## Sc4Ir7Si6 in Im-3m, substitutional Ti impurity at the Sc site, substituted fraction x = 1/8
optB88-vdW results
density of states within about 0.4 eV of the Fermi level: 0.437 states/eV per atom

## TaNbW2S2O6 in Cm
DFT-r2SCAN results
density of states within about 0.4 eV of the Fermi level: 0.347 states/eV per atom

## WTaS4 in P-3m1, neutral Ta vacancy, 48 atoms/cell
DFT (LDA) results
density of states within about 0.4 eV of the Fermi level: 0.298 states/eV per atom

## MnFePtNi in P4mm, neutral Mn vacancy, 32 atoms/cell
DFT-PBEsol results
density of states within about 0.4 eV of the Fermi level: 0.896 states/eV per atom
spin polarisation near the Fermi level: -27.89 %
net spin moment of the cell: 55.4 μB
largest spin moment on one atom: 3.414 μB